Calculated properties

We ran r²SCAN+SOC on Ba2SnGeF8 in P4mm and found that its hole effective mass (harmonic mean over directions) is 2.968 m_e.